First-principles data

| Compound | Space group | Case | Method | Remark | Result |
|---|---|---|---|---|---|
| SiH2I2 on Si-terminated NbSi2(10-12) with 13.7 preadsorbed Si atoms per nm² | - | periodic surface cell of 1.53 square nanometres | rev-vdW-DF2 | this method missed its lab check on clean surfaces; an adsorbate has partly split; an adsorbed state may be short-lived; it may split as it lands; the layer has a lower arrangement that the search missed; it binds differently on the clean surface | change in adsorption energy from the clean surface (positive if weaker) 0.91 eV |
| H added to a threefold-coordinated C atom (bonded to three Si) near the interface of SiO2 with the polar surfaces of 4H-SiC (model 4) | - | 0.9 Å inside 4H-SiC from interface 2, SiO2/4H-SiC on the (000-1) C face | HSE06 | one site in one model; a lower structure may be missing; this method missed its lab check | binding energy (positive if bound) relative to interstitial H 7.2 Å into the 4H-SiC (Fermi level at the VBM of 4H-SiC) 2.84 eV; binding energy (positive if bound) relative to interstitial H 7.2 Å into the 4H-SiC (Fermi level at mid-gap of 4H-SiC) 4.38 eV; binding energy (positive if bound) relative to interstitial H 7.2 Å into the 4H-SiC (Fermi level at the CBM of 4H-SiC) 1.66 eV |
| amorphous Ga-Zn oxide (Ga:Zn = 1:5) | - | mean spectrum of 8 random O atoms, defect-free, quenched sample 2, 1 eV broadening, energy scale calibrated to ZnO's measured peak | r2SCAN with half a core hole | not checked against measurements; a learned potential made the glass | peak cross-section of the O K-edge absorption (1st of 2 peaks) 1.02 Mb; peak cross-section of the O K-edge absorption (2nd of 2 peaks) 1.10 Mb |
| oxidation of the Al–As bond in the AlAs cluster model Al(OH)2(H2O)-AsH2 by H2O2 in aqueous solution | - | stepwise oxidative pathway, 1 M etchant, 3 added explicit waters | B3LYP-D4/C-PCM | this method missed its lab check; the metal has fewer neighbors than in many solids, so may react far more easily than its film; the metal may hold too few waters; ωB97M-V's barriers on metals are below measured ones | Gibbs energy rise at 25 °C (between the two points that set ωB97M-V's barrier) 44.4 kJ/mol |
| a Si vacancy near the interface of SiO2 on Si0.75Ge0.25(001) strained to Si | - | 3.5 Å into the Si0.75Ge0.25 from interface 1, at a site bonded to 1 Ge + 3 Si | HSE06 | one site in one model; a nearby site is lower; a lower state of another sort isn't counted; includes a wider rearrangement of the stack; not converged with the cell's size; this method missed its lab check | effective correlation energy U (charge 0) 0.81 eV; effective correlation energy U (charge -1) 0.32 eV |
| Si(100)-(2×1), with one NH2 and one H on each dimer, and every NH2 on the same side of the row | - | reaction N-H* + Ti(NMe2)4 → N-Ti(NMe2)3* + HNMe2 (first ligand exchange), 1.18 nm² cell | transition-state theory on rev-vdW-DF2//r2SCAN+rVV10 | r2SCAN+rVV10 missed its lab check on barriers | log10 of the rate constant of crossing the barrier in s⁻¹ (from the adsorbed state, 100 °C) 6.3; log10 of the rate constant of crossing the barrier in s⁻¹ (from the adsorbed state, 200 °C) 7.7; log10 of the rate constant of crossing the barrier in s⁻¹ (from the adsorbed state, 300 °C) 8.6; log10 of the rate constant of crossing the barrier in s⁻¹ (from the adsorbed state, 400 °C) 9.3 |
| a-Ga-Zn-O (cation ratio Ga:Zn = 5:1) | - | Ga atom (bonded to 4 O; 3.62 Å from the defect) at interstitial H (charge -1; as H on metal; nearest metals Ga at 1.6 Å, Ga at 2.7 Å, Ga at 3.2 Å, Ga at 3.2 Å and Zn at 3.4 Å) | HSE06 on r2SCAN geometries | such values missed their lab check; a learned potential made the glass; usually not the lowest form at this charge; includes a lasting rearrangement of the glass | quadrupole coupling C_Q of ⁷¹Ga 19.7 MHz |
| wurtzite aluminium nitride | P63mc | complex formed by a Si-for-Al substitution and a Ti-for-Al substitution, charge 0, spin 1, about C1 symmetry, nucleus: N with 3 Al at 1.84 to 1.85 Å and 1 Ti at 2.18 Å, 2.18 Å from the atom with the most spin | DD-PBE0 on HSE06 geometries | - | isotropic ¹⁴N hyperfine coupling a -2.43 MHz; axial ¹⁴N hyperfine coupling b (A∥ = a + 2b) 0.25 MHz; quadrupole coupling eQVzz/h of ¹⁴N -0.28 MHz; net spin on the atom (in its Voronoi cell) 0.039 electrons |
| beta-gallia | - | Mn-for-Ga substitution, octahedral Ga site, neutral charge state with 4 unpaired electrons, defect concentration 1×10²⁰ cm⁻³ | r2SCAN + T-matrix and Boltzmann transport | this method missed its lab check; leaves out scattering by the defect's spin or reorientation | mean phonon-defect scattering rate from the force-constant change alone (1.5 THz) 3.4 ns⁻¹; mean phonon-defect scattering rate from the force-constant change alone (2 THz) 14 ns⁻¹; mean phonon-defect scattering rate from the force-constant change alone (3 THz) 29 ns⁻¹; mean phonon-defect scattering rate from the force-constant change alone (4 THz) 21 ns⁻¹; mean phonon-defect scattering rate from the force-constant change alone (6 THz) 17 ns⁻¹ |
| reaction Hf(CH3)2Cp2* → Hf(cyclo[CCHCHCHCH])(CH3)2(Cp)* + H* on Hf/N-terminated HfN(100) | - | - | rev-vdW-DF2 | the saddle has no imaginary mode on a rigid slab | C-H distance in the transition state (breaking bond) 1.32 Å; net Bader charge on the adsorbate in the transition state -0.99 e; zero-point correction to the forward barrier -0.17 eV |
| Hf0.5Zr0.5O2:(Sc,H) in the polar Pca2₁ phase, 3.12% cation-site Sc and 1.56% anion-site H | - | zero external stress, random alloy modelled by one Zr16Hf15ScO63H SQS | r2SCAN+rVV10 | not checked against measurements | mean optical permittivity 4.90 |
| a free-standing (101) film of 6 cation layers cut from tetragonal (P42/nmc) ZrO2 | - | indexed on a 3.6 × 3.6 × 5.2 Å cell, 1×2 cell, bare, doped with 1 Si for Zr per 91 Å² cell, dopants in the outermost cation layer | one-shot HSE06 on r2SCAN+rVV10 orbitals and geometries | not checked against measurements; the k-mesh can miss a band edge | ionisation energy (face near the dopants) 7.97 eV; ionisation energy (far face) 7.53 eV; electron affinity (face near the dopants) 2.80 eV; electron affinity (far face) 2.36 eV; theoretical band gap (counting any surface states) 5.16 eV |
| HfO2(-111) (monoclinic, fluorinated, F coverage 18.3 nm⁻²) | - | surface O atom (bonded to 3 Hf; 3.2 Å below the adsorbate-free surface's top heavy atom; one of 2 alike) beside intact adsorbed Sn(NMe2)4, 0.76 nm⁻² coverage | PBEsol ΔSCF on r2SCAN+rVV10 geometries | its lab check passed, but had no case like this; the surface is metastable, as it has a lower form; a bond of the surface opens | core-level O 1s binding energy (from the vacuum level of the adsorbate-free surface, calibrated to one measured line) 537.54 eV; core-level O 1s binding-energy shift (relative to the substrate's own line) -0.29 eV |
| initially bare Al(111), then modified (added F: 3.6 per nm²) | - | recoil ejection of AlF from the surface, kick along the outward normal to the group AlF as a whole, which has 3 Al-Al and 2 Al-F bonds to the surface and whose Al lies 1.57 Å below the highest atom, 0.83 nm² cell at 0 K, one trajectory after a recoil of 5.645 eV | r2SCAN molecular dynamics | - | rise of the AlF (at 223.54 fs) 3.52 Å |
| 3C-carborundum | - | complex formed by C on the Si site and H at an interstitial site, 3C polytype, charge +1, C3v symmetry, local vibrational mode: the 3rd highest of 4, mostly of atoms other than the defect's H and C, in a phonon gap | r2SCAN | its lab check passed, but had no case like this | harmonic wavenumber 671 cm-1; harmonic wavenumber (90-site cell, one k-point) 670 cm-1 |
| amorphous indium gallium zinc oxide with an atomic ratio of In:Ga:Zn = 5:1:6 | - | O atom (bonded to 1 In, 1 Ga and 2 Zn at 1.86 to 2.24 Å), defect-free quenched configuration #5 | LAK on r2SCAN geometries | such values missed their lab check; a learned potential made the glass | quadrupole coupling C_Q of ¹⁷O -3.69 MHz |